First-principles data

Q: What does HSE06 on r²SCAN+rVV10 geometries give for a T-phase (P42/nmc) Hf₀.₅Zr₀.₅O₂ (001) film with 6 layers of metal ions and vacuum on both sides (planes indexed in a 3.6 × 3.6 × 5.2 Å lattice, alternating hafnium and zirconium planes, NH replacing oxygen at 1 site(s) per 26 Å² on each face) (remark: not checked against measurements; it may have no barrier to the lower form; only metastable)?
A: The surface energy σ (mean of both faces, relative to the crystal and free NH3 and H2O at 0 K) is 1.9 J/m² and the energy with respect to the bulk monoclinic (P21/c) phase and isolated NH₃ and H₂O molecules at 0 K is 637.1 meV per cation.

In experiments on Co (Fm-3m), the mean surface energy is 2.282 J/m² (high temperature, near melting point).
Q: What does LDA on rescaled PBEsol geometries give for the (40-43) surface plane of Co in #194 (non-reconstructed, misoriented from (10-11), terraces capped by a narrowly spaced plane pair, energetically preferred edge termination at the PBEsol level, its lowest-coordination site being Co with 8 nearest neighbors) (remark: not checked against measurements)?
A: The surface energy σ is 3.1 J/m².

Q: What does r²SCAN on r²SCAN+rVV10 geometries give for a substrate-free film of 4 cation layers cut parallel to (110) from crystalline GeO₂ of the α-PbO₂ structure type (Pbcn) (indexed in a 4.3 × 5.3 × 4.8 Å basis, double-sided H₂O adsorption, 3 per side per 33 Å² cell) (remark: the same calculation in r2SCAN+rVV10 missed its lab check)?
A: The surface energy σ (mean of both faces, relative to the crystal and free H2O at 0 K) is -0.7 J/m² and the reaction energy per H₂O taken up by the bare film (negative if exothermic) is -1.432 eV.

Q: What does LDA on r²SCAN+rVV10 geometries give for a free-standing (10-10) film of 8 cation layers cut from hexagonal (P-3m1) La2O3 (indexed on a 3.9 × 3.9 × 6.1 Å cell, bare) (remark: not checked against measurements)?
A: The surface energy σ (mean of both faces) is 1.6 J/m², the relative energy with respect to bulk hexagonal P-3m1 is 297.3 meV per cation and the abs(E_vac(top face) − E_vac(bottom face)) is 0.04 eV.

Q: What does HSE06 on r²SCAN+rVV10 geometries give for a vacuum-separated HfO₂ (010) slab containing 6 cation planes and constructed from the non-centrosymmetric orthorhombic structure (space group Pca2_1) (top and bottom surfaces each losing 2 O per 26 Å² cell and gaining 2 F per O lost, polar direction c) (remark: not checked against measurements; it may have no barrier to the lower form; only metastable)?
A: The surface energy σ (mean of both faces, relative to the crystal and free HF and H2O at 0 K) is -1.0 J/m², the energy with respect to the bulk monoclinic (P21/c) phase and isolated HF and H₂O molecules at 0 K is -210.8 meV per cation and the abs(E_vac(top face) − E_vac(bottom face)) is 0.00 eV.

Task: estimate the r²SCAN+rVV10 result for a substrate-free film of 6 cation layers cut parallel to (001) from crystalline TiO₂ of the α-PbO₂ structure type (Pbcn) (Miller indices referred to a 4.5 × 5.5 × 4.9 Å cell, 2×1 surface cell, 3 H₂O adsorbed per 50 Å² cell on each surface) (remark: this method missed its lab check).
Answer: surface energy σ (mean of both faces, relative to the crystal and free H2O at 0 K) 0.1 J/m² and reaction energy per H₂O taken up by the bare film (negative if exothermic) -1.451 eV